According to OFR2, FeInO₄ [I4₁md] (remark: doubtful: it includes the strain energy of another functional's geometry) has a formation energy of -1.24 eV/atom.
At the MACE-MPA-0 (machine-learned potential) level, Fe₅RhPd₂ [I4/mmm] shows a formation energy of 0.02 eV/atom.
At the DFT-PBEsol level, Ti₆VAl₅ [P2/m] shows a formation energy of -0.33 eV/atom.
At the MS-PBEl level, Ti3MoSi2 [P-3m1] (remark: doubtful: it includes the strain energy of another functional's geometry) shows a formation energy of -0.53 eV/atom.
According to r2SCAN+rVV10, AgCuAuSn [Pmmm] has a formation energy of 0.04 eV/atom.
At the DFT-r2SCAN level, Np₂Pt₂Sn [P4/mbm] (remark: doubtful: it includes the strain energy of another functional's geometry) shows a formation energy of -0.92 eV/atom.
According to DFT (LDA), ordered Cd₀.₁₂₅Zn₀.₈₇₅O [P3m1] (remark: doubtful: it includes the strain energy of another functional's geometry) has a formation energy of -1.55 eV/atom.
According to DFT-r2SCAN, LaCuPb [P6₃mc] has a formation energy of -0.55 eV/atom.
At the DFT-r2SCAN level, PtIr3Ge2 [P-6m2] shows a formation energy of -0.03 eV/atom.
At the DFT-PBEsol level, SrNiPb₂ [Cmcm] shows a formation energy of -0.28 eV/atom.
According to DFT (LDA), BaCrF6 [Fm-3m] (remark: doubtful: it includes the strain energy of another functional's geometry) has a formation energy of -3.16 eV/atom.
According to vdW-DF2, Ba6Ni5O15 [R32] has a formation energy of -2.10 eV/atom.